Simulation summary

formula & symmetry & case & functional & remark & result \\
\hline
Ti3V2Si3 & P63/mcm & -3% biaxial strain in the (10-10) plane, other dimensions held & DFT (PBEsol) & - & computed bandgap energy 0.00 eV \\
MgMn$_5$S$_3$Se$_3$ & P3m1 & +3% (10$\bar{1}$0) biaxial strain & MACE-MPA-0 (machine-learned potential) & - & atomic volume 25.4 Å³/atom \\
CaSrHf2O6 & P4/mmm & - & DFT-LDA & doubtful: it includes the strain energy of another functional's geometry & enthalpy of formation -3.61 eV per atom \\
Mo$_3$NbS$_8$ & Pmm2 & uniaxial strain ∥ [001]: +3% & DFT-LDA & - & electronic density of states near the Fermi level (within about 0.4 eV) 0.233 states/eV per atom \\